Computed values

- Mo3 Ti1 V8 in P3m1, Ta atom occupying a vanadium lattice site (site 1 of 4), 1 in every 24 substituted: HISS density of states within about 0.4 eV of the Fermi level 0.401 states/eV per atom
- C1 Hf2 N5 Nb4 in P3m1: SCAN+rVV10 density of states within about 0.4 eV of the Fermi level 0.299 states/eV per atom
- MgPd5Al2 in Fmmm: AM05 density of states within about 0.4 eV of the Fermi level 0.346 states/eV per atom
- Ba1 Mg4 Sr1 in F-43m, neutral H interstitial defect, simulation box of 24 atoms: LAK density of states within about 0.4 eV of the Fermi level 0.703 states/eV per atom
- Pt3 S2 Se6 V1 in Pm: rVV10 density of states within about 0.4 eV of the Fermi level 0.408 states/eV per atom, spin polarisation near the Fermi level 52.10 %, largest spin moment on one atom 1.344 μB
- Cu1 Si1 Y1 in P63/mmc, neutral Y vacancy, simulation box of 24 atoms: r2SCAN+D3(BJ)-ATM density of states within about 0.4 eV of the Fermi level 0.439 states/eV per atom
- ζ′-Au5Sn: WC density of states within about 0.4 eV of the Fermi level 0.284 states/eV per atom
- Mo4 N1 Nb4 O19 in I4mm: DFT-LDA density of states within about 0.4 eV of the Fermi level 0.269 states/eV per atom